Computed values

Calculations on BrI2PbRb (P4/mmm, #123) (pressurized to 1 GPa) with r2SCAN yield a calculated smallest direct gap of 1.369 eV.